When FePd4Pt4 [C2/m, no. 12] (with the lattice vectors of FePd4Ni4) is calculated with DFT-r2SCAN, the net magnetic moment μ is 0.56 μ_B/atom.
When VMn3 [Pm-3m] is calculated with DFT (LDA), the computed band gap is 0.00 eV.
When CsMg3ZnPAs2 [Pmm2] (-1.5% biaxial strain in the (010) plane) is calculated with SCAN0, the computed band gap is 2.48 eV.
We ran DFT-r2SCAN on Ta2Al3 [I4/mmm, no. 139] and found that its density of states N(E) averaged over approximately EF ± 0.2 eV is 0.745 states/eV per atom.